Computed values

1. monoclinic Hg3S2Se in No. 9, (010)-oriented surface, 6.3 Å film: vdW-DF2 VBM depth below vacuum 5.48 eV
2. CuSe2Cl in P21/c, sheet, 5 layers: PBEsol+D3 VBM depth below vacuum 5.56 eV
3. monoclinic HgRbF2Br in No. 11, (010)-oriented surface, 9.7 Å film: r²SCAN VBM depth below vacuum 6.49 eV
4. RbPO3 in P21/c, (001) surface, 12.0 Å film: HSE VBM depth below vacuum 7.27 eV
5. monoclinic YSeO3F in No. 11, (010)-oriented surface, 3.5 Å film: GGA-PBEsol VBM depth below vacuum 6.41 eV
6. Pt2S3Se, point defect Te_S (site 1 of 3) in a sheet, 8.33% Te: HSE (remark: doubtful) VBM depth below vacuum 6.39 eV
7. monoclinic SnZr4Se10 in No. 12, two-dimensional (2D) nanosheet, 1 layer: r²SCAN+rVV10 VBM depth below vacuum 6.07 eV
8. monoclinic MoZnO4 in No. 15, two-dimensional (2D) nanosheet, 1 layer: r²SCAN+rVV10 VBM depth below vacuum 7.97 eV
9. rhombohedral SnCdPb2Te4 in No. 160, (11-20)-oriented surface, 8.9 Å film: HSE VBM depth below vacuum 4.97 eV
10. hexagonal CuAuY2Si2 in No. 187, (11-20)-oriented surface, 4.2 Å film: HSE12 (remark: doubtful: this k-mesh is coarse for a metal) VBM depth below vacuum 4.22 eV
11. monoclinic Sn3S2Se4 in No. 12, two-dimensional (2D) nanosheet, 2 layers: r²SCAN+D3(BJ) VBM depth below vacuum 6.38 eV
12. Na2TiO3, (001) film, about 8 Å thick, with Li for the outermost Na: MGGAC VBM depth below vacuum 6.75 eV
13. monoclinic InYSe3 in No. 11, (010)-oriented surface, 8.3 Å film: HSE12 VBM depth below vacuum 6.61 eV
14. alpha-VSr2O4, (100)-oriented surface, 3.8 Å film: HSE12s VBM depth below vacuum 3.85 eV
15. monoclinic MnAg3F7 in No. 8, (010)-oriented surface, 10.6 Å film: HSE (remark: doubtful: this k-mesh is coarse for a metal) VBM depth below vacuum 6.97 eV
16. monoclinic In2B2As3Sb in No. 8, (010)-oriented surface, 3.7 Å film: r²SCAN VBM depth below vacuum 5.10 eV